We ran r²SCAN on NbWS4 (niobium tungsten sulfide) [P-6m2, #187] and found that its maximum local moment m_max is 0.41 μB, its magnetization is 0.00 T, its abs((N_↑ − N_↓)/(N_↑ + N_↓)) at E_F is 0.00 % and its min(E_non-FM) − E_FM is -20 meV per magnetic atom.